We ran a calculation of masses (PBEsol's bands fitted to HSE06's, with spin-orbit coupling) on GePH (space group P3m1, trigonal) and found that its Nv*K* (electrons, HSE06) is 8.1, its conduction-band DOS effective mass from HSE06 is 1.18 mₑ, its smallest principal electron effective mass (HSE06) is 0.23 mₑ, its HSE06 electron effective mass along the heaviest direction is 0.69 mₑ, its minimum same-k energy spacing from the lowest conduction band to the next near the conduction band minimum in HSE06 is 1.29 eV and its assured HSE06 conduction-band complexity factor is 8.1.